Calculated properties

Q: What does LAK on r2SCAN geometries give for an O atom (bonded to 1 In and 2 Ga at 1.84 to 2.13 Å) in a-InGaZnO$_4$ (cooling rate 270 K/ps) (quenched sample no. 3, free of defects) (remark: such values missed their lab check; a learned potential made the glass)?
A: The ¹⁷O quadrupolar coupling constant C_Q is 5.38 MHz.